DFT results

We ran r2SCAN on cubic intermetallic La₂CoGa₆(111) in Fm3̄m, no. 225 (terminated by 3 Ga, with La beneath) and found that its local magnetic moment of the topmost Co atoms is 1.23 μ_B.
When a (110)-oriented surface of cubic Sr₂TmReO₆ (strontium thulium rhenium oxide) in Fm3̄m, no. 225 (terminated by 2 O, with Sr₂TmReO₂ beneath) is calculated with r2SCAN (remark: 4f moments left out), the local magnetic moment of the topmost Re atoms is 0.34 μ_B.
When quadruple perovskite LaCu₃Fe₄O₁₂(100) (terminated by half a layer of Fe, with 2 O beneath) is calculated with r2SCAN+U, the local magnetic moment of the topmost Fe atoms is 3.56 μ_B.
We ran r2SCAN on the (101) surface of Rh2FeSb in I4/mmm (ending in half a plane of Fe over Rh) and found that its local magnetic moment of the topmost Fe atoms is 3.26 μ_B.
We ran r2SCAN on the (110) surface of Ni in Fm-3m (ending in half a plane of Ni over Ni) and found that its local magnetic moment of the topmost Ni atoms is 0.85 μ_B.
When tetragonal intermetallic FePt₂Cu(111) in P4/mmm, no. 123 (FePt₂Cu-terminated, with FePt₂Cu beneath) is calculated with r2SCAN, the local magnetic moment of the topmost Fe atoms is 3.52 μ_B.
We ran r2SCAN+U on a (110)-oriented surface of orthorhombic Cs₂KCoF₆ (cesium potassium cobalt fluoride) in Immm, no. 71 (terminated by half a layer of Cs, with F beneath) and found that its local magnetic moment of the topmost Co atoms is 3.11 μ_B.
We ran r2SCAN+U on the (11-20) surface of Ca4CoO6 in R-3c (ending in 2 Ca over 2 O) and found that its local magnetic moment of the topmost Co atoms is 1.03 μ_B.
When a (301̄)-oriented surface of monoclinic Fe₂InO₄ (iron indium oxide) in P2/c, no. 13 (terminated by O (out of InO₂), with Fe, O (out of InO₂), Fe, O, InO (out of InO₂), O, Fe, O, InO (out of InO₂) and O beneath) is calculated with r2SCAN, the local magnetic moment of the topmost Fe atoms is 3.48 μ_B.
We ran r2SCAN on tetragonal intermetallic MnAu₂(101) in I4/mmm, no. 139 (Au-terminated, with Mn beneath) and found that its local magnetic moment of the topmost Mn atoms is 4.28 μ_B.
We ran r2SCAN+rVV10 on triclinic FeC₆H₂O₄N₂·2H₂O(110) in P1̄, no. 2 (O-terminated, with 2 H beneath) and found that its local magnetic moment of the topmost Fe atoms is 3.46 μ_B.
We ran r2SCAN+U+rVV10 on a (110)-oriented surface of tetragonal Cs₃CoBr₅ (cesium cobalt bromide) in I4/mcm, no. 140 (terminated by half a layer of Cs₂Br₂, with Cs beneath) and found that its local magnetic moment of the topmost Co atoms is 2.59 μ_B.